| Formula | System | Theory | Remark | Result |
|---|---|---|---|---|
| interstitial O near the interface of Al2O3 on Ga-terminated GaAs(001) | 2.4 Å into the GaAs from interface 2, the lower cation-terminated (001) face of GaAs against Al2O3, bonded to 1 As + 1 Ga at charge 0, bonded to 4 Ga at charge -2, Fermi level at the VBM of GaAs, against O2 molecules | HISS | one site in one model; not checked against measurements | formation energy (charge 0) -1.58 eV |
| CH3O adsorbate on Ru(0001) predosed with 2.9 tmm per square nanometre | 1.02 nm² cell, tmm: trimethylenemethane | r2SCAN+rVV10//rev-vdW-DF2 | the same calculation in rev-vdW-DF2 missed its lab check on clean surfaces | formation energy (against CH4(g), H2O(g) and H2(g)) 0.78 eV; change in adsorption energy from the clean surface (positive if weaker) 0.46 eV |
| Ru/Si-terminated CsCl-type RuSi(110) precovered with 7.2 Cl per nm², with SiH3 adsorbed | A = 0.97 nm² | optB88-vdW//rev-vdW-DF2 | the same calculation in rev-vdW-DF2 missed its lab check on clean surfaces | formation energy (against SiH4(g) and H2(g)) -0.81 eV; change in adsorption energy from the clean surface (positive if weaker) 0.39 eV |
| Cl on O's site in amorphous In-Ga-Zn oxide (In:Ga:Zn = 1:1:2) | at an O site originally bonded to Zn at 1.93 Å, Zn at 2.01 Å, In at 2.08 Å, Zn at 2.11 Å, Fermi level at the conduction band minimum, against ½Cl2 and ½O2 | r²SCAN | a learned potential made the glass; not checked against measurements; one site in one model; includes a lasting rearrangement of the glass | formation energy (charge +1) 0.78 eV |
| O_i defect in amorphous In-Zn oxide, cation ratio In:Zn = 2:1 | at a site where it rests at charge 0 as a peroxide ion, with O bonded to In at 2.16 Å, In at 2.36 Å, In at 2.43 Å, In at 2.57 Å, and O bonded to In at 2.20 Å, In at 2.31 Å, Fermi level at the conduction band minimum, against ½O2 | HSE | a learned potential made the glass; not checked against measurements, and a related check on crystals missed; one site in one model | formation energy (charge -2) -0.25 eV |
| CH3CCHNCH3 adsorbed on θ-CuAl2(101) (Al/Cu-terminated) | - | r2SCAN+rVV10//rev-vdW-DF2 | the same calculation in rev-vdW-DF2 missed its lab check; the surface itself rearranges | formation energy (against CH4(g), NH3(g) and H2(g)) 3.89 eV |
| N_O defect near the interface between amorphous Al2O3 and the amorphous In3GaZn2O8 beneath it | 0.1 Å into the amorphous In3GaZn2O8 from interface 1, at a site bonded to 1 Al + 1 Ga + 1 In, Fermi level at the VBM of amorphous In3GaZn2O8, against N2 molecules and O2 molecules | HISS | one site in one model; includes a wider rearrangement of the stack; an unsure charge correction; its depth differs with its charge; not checked against measurements | formation energy (charge +3) -3.33 eV |
| CHOH adsorbed on Ir(111) precovered with 1.9 (EtCp) per nm² | 1.61 nm² cell | RPBE//rev-vdW-DF2 | the same calculation in rev-vdW-DF2 missed its lab check on clean surfaces | formation energy (against CH4(g), H2O(g) and H2(g)) 1.78 eV |
| CCHCHCC adsorbed on Rh(211) with an O precoverage of 16.9 nm⁻² | A = 1.07 nm² | RPBE//rev-vdW-DF2 | the same calculation in rev-vdW-DF2 missed its lab check on clean surfaces; the surface itself rearranges; the layer rearranges into a higher form than its reference, and a lower one may exist; the layer has a lower arrangement that the search missed; may include a further rebuilding of the surface; the layer is metastable | formation energy (against CH4(g) and H2(g)) 9.66 eV; change in adsorption energy from the clean surface (positive if weaker) 2.83 eV |
| IrCl(CO) adsorbed on Si-terminated IrSi(011) (axes b < a < c) precovered with 2.5 Cl per nm² | 1.57 nm² cell | optB88-vdW//rev-vdW-DF2 | the same calculation in rev-vdW-DF2 missed its lab check on clean surfaces; an adsorbed state may be short-lived | formation energy (against Ir(s), CH4(g), H2O(g), HCl(g) and H2(g)) 0.29 eV; change in adsorption energy from the clean surface (positive if weaker) 0.01 eV |
| cyclo[CCCCHCHCH] adsorbed on Si-terminated tetragonal WSi2(112) precovered with 14.5 Si per nm² | A = 1.24 nm² | RPBE//rev-vdW-DF2 | the same calculation in rev-vdW-DF2 missed its lab check on clean surfaces; the surface itself rearranges; the layer rearranges into a lower form than its reference; the search may have missed a lower arrangement of the layer | formation energy (against CH4(g) and H2(g)) 8.06 eV; change in adsorption energy from the clean surface (positive if weaker) -0.07 eV |
| cyclo-CH2CHCHCHCHCH adsorbed on Pt(111) | - | rev-vdW-DF2 | this method missed its lab check | formation energy (against CH4(g) and H2(g)) 4.22 eV |
| In on Hf's site near the interface of amorphous HfO2 on amorphous In3GaZn2O8 | 2.1 Å into the amorphous HfO2 from interface 2, at a site bonded to 7 O, Fermi level at the VBM of amorphous In3GaZn2O8, against tetragonal In and hcp Hf | HISS | one site in one model; a hybrid's energy for a metal is a doubtful reference; not checked against measurements | formation energy (charge +1) 6.31 eV; formation energy (charge 0) 8.58 eV; formation energy (charge -1) 9.64 eV |
| substitutional hydrogen on an oxygen site, H_O, in amorphous indium aluminum zinc oxide (In:Al:Zn = 3:1:2) | mean across sites, E_F at CBM, reservoirs ½O2 and ½H2 | HSE06 (relaxed in HSE06) | a learned potential made the glass; not checked against measurements; some of its traps are shallow in r2SCAN, and may ionise in a larger cell; at some sites another trap is over 1 eV lower | formation energy (charge -1) 4.37 eV |
| SiH3SiHSiH3 at Ni-terminated Ni2Si(100) (δ phase, b < a < c axis convention) precovered by 2.9 PF3 per nm² | A = 1.05 nm² | RPBE//rev-vdW-DF2 | the same calculation in rev-vdW-DF2 missed its lab check on clean surfaces; the layer rearranges into a higher form than its reference, and a lower one may exist; an adsorbate has partly split | formation energy (against SiH4(g) and H2(g)) -1.11 eV |
| F on O's site in amorphous In-Ga-Zn oxide (In:Ga:Zn = 10:1:1) | at an O site originally bonded to In at 2.09 Å, In at 2.15 Å, In at 2.26 Å, In at 2.42 Å, Fermi level at the conduction band minimum, against ½F2 and ½O2 | DD-PBE0 | a learned potential made the glass; not checked against measurements; one site in one model; the ion has left its site, so it's more like an interstitial near a neutral vacancy | formation energy (charge -1) 0.27 eV |